First-principles data

When diffusion of the interstitial O along the coincidence interface of Al-terminated θ-CuAl2(001) with O-terminated α-quartz SiO2(0001) (matched at 3:5 surface cells, rotated by 15°, SiO2 strained by 3.5% and -0.4%) is calculated with RPBE (remark: the same calculation in r2SCAN missed its lab check; an idealized interface), the segregation energy of the defect from the CuAl₂ lattice interior (negative = trapped at the boundary) is -1.08 eV.
We ran r²SCAN on diffusion of the interstitial B along the Σ5 (310)[001] symmetric tilt grain boundary in θ-CuAl2 (remark: not checked against measurements; some host atoms leave their sites in the lowest form) and found that its segregation energy of the defect from the CuAl₂ lattice interior (negative = trapped at the boundary) is -0.32 eV.